DFT results

diamond cubic Si in Fd-3m, B on Si's site, charge -1 by DFT-r2SCAN -> isotropic on-site force constant of B 13.0 eV/Å²
zinc-blende GaSb in F-43m, B on Ga's site, neutral by DFT-HSE06 -> isotropic on-site force constant of B 8.9 eV/Å²
monoclinic zirconia in P2<sub>1</sub>/c, B-on-Zr substitution (B<sub>Zr</sub>), charge -1, B relaxed off the site, like an interstitial beside a vacancy by DFT-r2SCAN -> B self-force constant along the softest principal axis 16.6 eV/Å², on-site force constant of B along the intermediate principal axis 38.7 eV/Å², on-site IFC of B (stiffest axis) 52.4 eV/Å²
zinc-blende GeSi in F-43m, B on Si's site, ordered model, charge -1 by DFT-r2SCAN -> isotropic on-site force constant of B 11.8 eV/Å²
ZnSe, boron atom occupying a zinc lattice site, charge state +1 by DFT-PBEsol -> isotropic on-site force constant of B 9.6 eV/Å²
zincblende boron phosphide by DFT-r2SCAN -> isotropic on-site force constant of B 19.9 eV/Å²
bixbyite indium oxide, B interstitial defect (B<sub>i</sub>), charge +3 by DFT-HSE06 -> B self-force constant along the softest principal axis 25.6 eV/Å², on-site force constant of B along the intermediate principal axis 31.7 eV/Å², on-site IFC of B (stiffest axis) 34.3 eV/Å²
ZnInGaO4 in R3m, B on Ga's site, ordered model, charge +2, B relaxed off the site by DFT-PBEsol -> B self-force constant along the softest principal axis 20.6 eV/Å², on-site force constant of B along the intermediate principal axis 25.6 eV/Å², on-site IFC of B (stiffest axis) 29.3 eV/Å²
β-silicon carbide, B-on-Si substitution (B<sub>Si</sub>), charge -1 by DFT-r2SCAN -> isotropic on-site force constant of B 15.7 eV/Å²
BN in F-43m by DFT-r2SCAN -> isotropic on-site force constant of B 33.1 eV/Å²
C in Fd-3m, interstitial B, charge -1 by DFT-r2SCAN -> B self-force constant along the softest principal axis 35.3 eV/Å², on-site force constant of B along the intermediate principal axis 37.2 eV/Å², on-site IFC of B (stiffest axis) 40.5 eV/Å²
rocksalt magnesium oxide, B-on-O substitution (B<sub>O</sub>), charge +3, B relaxed off the site, like an interstitial beside a vacancy by DFT-PBEsol -> B self-force constant along the softest principal axis 22.3 eV/Å², on-site force constant of B along the intermediate principal axis 25.4 eV/Å², on-site IFC of B (stiffest axis) 25.4 eV/Å²
wurtzite AlN in P63mc, interstitial B, charge +1 by DFT-r2SCAN -> B self-force constant along the softest principal axis 6.2 eV/Å², on-site force constant of B along the intermediate principal axis 6.2 eV/Å², on-site IFC of B (stiffest axis) 77.7 eV/Å²
wurtzite beryllium oxide in P6<sub>3</sub>mc, B-on-Be substitution (B<sub>Be</sub>), charge +1 by DFT-r2SCAN -> B self-force constant along the softest principal axis 27.9 eV/Å², on-site force constant of B along the intermediate principal axis 28.8 eV/Å², on-site IFC of B (stiffest axis) 28.8 eV/Å²
zincblende indium arsenide, B-on-As substitution (B<sub>As</sub>), charge -2 by DFT-r2SCAN (remark: the host's gap nearly or wholly closes in this functional) -> isotropic on-site force constant of B 11.2 eV/Å²
cubic BAs in F-43m by DFT-r2SCAN -> isotropic on-site force constant of B 16.8 eV/Å²